compound & system & method & remark & segregation energy from the same defect in bulk CoSi2 (negative if bound) [eV] \\
\hline
diffusion of the Si vacancy along the coincidence interface of Si-terminated CoSi2(111) with Si-terminated 3C-SiC(111) & matched at 9:13 surface cells, rotated by 13.9°, SiC strained by 1.5% and 1.5% & DFT-r2SCAN & this method missed its lab check; an idealized interface & -0.70 \\
diffusion of the pair of substitutional S and a vacancy on Co sites along the coincidence interface of Si-terminated CoSi2(111) with β-Si3N4(0001) & matched at 4:1 surface cells, rotated by 0°, Si3N4 strained by -1.2% and -1.2% & RPBE & the same calculation in r2SCAN missed its lab check; an idealized interface; may depend on the cell's width; depends on the coverage, as the cell is narrow & -0.74 \\